{"compound": "4H-SiC", "system": "complex formed by a C-on-Si antisite defect and Al substituting for Si (CSi–AlSi), 4H polytype, charge 0, spin 1/2, on the quasi-cubic site of Si and the quasi-cubic site of Si, about C1 symmetry, nucleus: C with 1 C at 1.59 Å, 2 Si at 1.94 Å and 1 Al at 2.16 Å, with the most spin", "method": "PBEsol on HSE06 geometries", "¹³C isotropic hyperfine parameter a_iso [MHz]": 20.2, "dipolar ¹³C hyperfine coupling constant T (A∥ = a_iso + 2T) [MHz]": 22.9, "net unpaired spin inside the atomic Voronoi polyhedron [electrons]": 0.238}